First-principles data

α-cristobalite SiO2(101) surface with 4.9 single silanol groups per nm², band of the O-H stretch of OH bonded to Hf (the 2nd highest in wavenumber of 3 such; one mode per cell) at the reacting site after the step O-HfCl(OH)2* + H2O → O-Hf(OH)3* + HCl (earlier: HfCl4 binds at O-H and loses Cl as HCl, then H2O replaces the grafted group's Cl with OH, releasing HCl (twice)), 1.6 nm² cell / rev-vdW-DF2 (remark: the product may have lower forms) / average length of the stretching bonds: 0.969 angstrom